InNSc₂ (P6₃/mmc, no. 194) by r2SCAN+rVV10 → width of the energy window where the principal components of Re ε differ in sign 0.11 eV, CIELAB chroma C*ab 8, perceptual lightness L* 76, red–green coordinate a* -1, CIE b* 8, minimum principal-axis plasma energy ħω_p,min 2.16 eV
Sb2Br9 (P-3m1) by r2SCAN+rVV10 → width of the energy window where the principal components of Re ε differ in sign 0.31 eV, CIELAB chroma C*ab 13, perceptual lightness L* 34, red–green coordinate a* 12, CIE b* -5, minimum principal-axis plasma energy ħω_p,min 0.75 eV